Calculations on MgNi7Ge4O16 (No. 166) with HSE06 hybrid DFT yield an energy of formation of -1.74 eV per atom. Calculations on the Mg5Zn14ScO(OH)20F19(0 0 1) surface (No. 1) with r2SCAN meta-GGA yield a surface energy of 0.69 J/m². With r2SCAN+rVV10, we obtain for Y2O2(O2) (No. 12) a mean surface energy of the equilibrium shape of 1.21 J/m², a share of the equilibrium shape on its main form of face of 55 %, a flatness of the equilibrium shape of 1.03, an elongation of the equilibrium shape of 1.11, a sphericity of the equilibrium shape of 0.85 and a formation energy of a 5 nm particle of -3.160 eV per atom. Calculations on Y2Sc2O4(OH)2Se (No. 166) with vdW-DF-cx yield a net moment of 0.00 μB per atom.